1. SiO2 [C2/m], Mg substituting for Si (site 1 of 2), 1 in 12: DFT-PBEsol (remark: doubtful: it relaxed to a cell whose proportions differ from the given one's by over 8%) net spin magnetisation per cell 2 μB, maximum local spin moment 0.314 μB